Computed values

[r²SCAN+D3(BJ)] rhombohedral LaAlB2O6 (No. 148), calcium-for-lanthanum substitution, 1 out of 4: theoretical maximum gap around the Fermi energy = 5.269 eV, theoretical energy separation between the highest filled and lowest empty states = 0.000 eV
[AK13] monoclinic Sr2Bi2O2Se3 (No. 12), arsenic-for-selenium substitution (10-fold site), 1 out of 9: theoretical maximum gap around the Fermi energy = 1.752 eV, theoretical energy separation between the highest filled and lowest empty states = 0.000 eV
[HSE06 hybrid DFT] B3 MgSe, tellurium-for-selenium substitution, 1 out of 27: theoretical maximum gap around the Fermi energy = 3.442 eV, theoretical energy separation between the highest filled and lowest empty states = 3.442 eV [expt.: undoped MgSe (zinc blende, F-43m): band gap 4.05 eV (300 K)]
[DD-r²SCANH] trigonal ordered Ga0.625Al0.375Se0.875S0.125 (No. 156), phosphorus-for-selenium substitution (site 3 of 7), doped with 3.57% phosphorus (remark: doubtful): theoretical maximum gap around the Fermi energy = 0.962 eV
[r2SCAN meta-GGA] rutile TiO2 (P42/mnm), As substituting for Ti, 1 in 16: theoretical maximum gap around the Fermi energy = 2.020 eV, theoretical energy separation between the highest filled and lowest empty states = 0.000 eV [expt.: undoped TiO2 (rutile, P42/mnm): band gap 3.02 eV (direct)]
[DSH] orthorhombic LaTaO4, selenium-for-oxygen substitution (site 4 of 4), doped with 12.5% selenium: theoretical maximum gap around the Fermi energy = 3.688 eV, theoretical energy separation between the highest filled and lowest empty states = 3.688 eV
[AM05+U] LiMnPO5 (P-1), neutral Mn vacancy (site 2 of 2), 32-atom cell (remark: doubtful): theoretical maximum gap around the Fermi energy = 1.142 eV, theoretical energy separation between the highest filled and lowest empty states = 0.030 eV
[DFT (PBEsol)] monoclinic Na2ThAg2Se4 (No. 12), lead-for-sodium substitution, 1 out of 8: theoretical maximum gap around the Fermi energy = 1.030 eV, theoretical energy separation between the highest filled and lowest empty states = 0.000 eV